First-principles data

amorphous HfO2 with 6.7 OH per nm², reaction O-H* + HfCl4 → O-HfCl3* + HCl at a full inhibitor layer of dichlorodimethylsilane (bound by SiMe2Cl2 + H* → SiC2H6Cl* + HCl; 3.3 per nm²), 1.19 nm² cell by optB88-vdW//r2SCAN+rVV10 (remark: not checked against measurements; one patch of a glass that a learned potential made) => TS energy relative to separated reactants 1.28 eV, barrier height measured from the adsorbed state 2.11 eV, shift of the transition-state energy by the inhibitor, inhibited less uninhibited surface, each at its best site 2.77 eV, ΔE$_{rxn}$ (separated reactants → adsorbed products) -0.03 eV, reaction energy from the separated reactants to the separated products 0.28 eV
W(110) (clean surface), reaction Hf(NMe2)4 → C8H23HfN4* + H* (by C-H scission; Hf(NMe2)4 = tetrakis(dimethylamido)hafnium) at a full inhibitor layer of tris(dimethylamino)(methyl)silane (bound by SiMe(NMe2)3 → SiC5H15N2* + C2H6N*; 1.3 per nm²), less one molecule per cell,, 1.48 nm² cell by r2SCAN+rVV10 (remark: not checked against measurements) => TS energy relative to separated reactants -1.88 eV, barrier height measured from the adsorbed state 0.37 eV, shift of the transition-state energy by the inhibitor, inhibited less uninhibited surface, each at its best site 1.74 eV, ΔE$_{rxn}$ (separated reactants → adsorbed products) -2.87 eV